{"formula": "Ni8Ge2Sb", "sg": "C2/m", "case": "121Sb Mössbauer spectrum", "xc": "r2SCAN", "Sb isomer shift δ (vs. InSb) [mm/s]": 3.12, "Mössbauer quadrupole coupling of antimony [mm/s]": 4.26, "principal EFG component V_zz at the Sb site [×10²¹ V/m²]": -9.71, "η of the EFG at Sb": 0.05}
{"formula": "Pt5SiAs", "sg": "#123", "xc": "r2SCAN", "average volume per atom [A^3/atom]": 16}